Computed values

We ran HSE06 on LaRu2GeSi [I4mm] (+2.25% biaxial strain in the (001) plane) and found that its calculated band gap is 0.00 eV.